Simulation summary

Task: estimate the PET-OMat-S (machine-learned potential) result for Li3In2 (R-3m) (+0.5% biaxial strain in the (0001) plane).
Answer: E_strained − E_unstrained 0.275 meV per atom and average in-plane stress (σ_xx + σ_yy)/2 (tensile > 0) 0.448 GPa